First-principles data

We ran r²SCAN on the 99Ru Mössbauer spectrum of V6MoRu (Amm2) and found that its Ru isomer shift relative to Ru metal is 0.28 mm/s, its Ru quadrupole interaction eQV_zz is 0.14 mm/s, its electric field gradient V_zz at Ru is 1.77 ×10²¹ V/m² and its EFG asymmetry parameter η at the Ru site is 0.80.

When K3YIn2O6 (C2/m) is calculated with HSE06, the computed electronic band gap is 4.07 eV.